the Bethe-Salpeter equation (on r2SCAN's bands) run on ThP2S6 (space group P42/m, no. 84) finished: first bright exciton's total oscillator strength = 2.31 per nm³, singlet–triplet energy gap ΔEST = 88.2 meV, first bright exciton's oscillator strength in its most strongly absorbed polarisation = 3.5 per nm³, lowest singlet exciton binding energy from the Bethe–Salpeter equation = 0.668 eV, energy separation from S1 to the first bright excitonic state = 294 meV
r2SCAN+rVV10 run on BiSeBr (space group Pmmn) finished: density = 6.37 g/cm^3, E_coh per atom = 2.83 eV per atom [expt.: BiSeBr (Pnma): density 6.94 g/cm³ (298 K, X-ray)]
DFT (PBEsol) run on MgSn (space group P4/mmm) finished: enthalpy of formation = -0.16 eV per atom
r2SCAN meta-GGA run on half-Heusler LiAlGe finished: net magnetization = 0.00 μB/atom